Calculated properties

Formula	Space group	Functional	Remark	Formation energy referenced to the P4/nmm phases of AcOBr and AcOCl [meV atom⁻¹]
Ac2O2BrCl	P4mm	DFT-LDA	doubtful: it includes the strain energy of another functional's geometry	5.965